DFT results

r2SCAN with HSE06 band edges gives a V3Si contact to Si(100) (remark: this method failed its lab check) a Φ_Bn of 0.45 eV and a Φ_Bp of 0.66 eV.
r2SCAN+rVV10 with HSE06 band edges predicts that I4/mmm Mn3Ga(112) on R-3c Al2O3(01-12) (remark: this method failed a lab check: a barrier's change between two metals on one substrate) has a Φ_Bn of 3.74 eV and a Φ_Bp of 4.46 eV.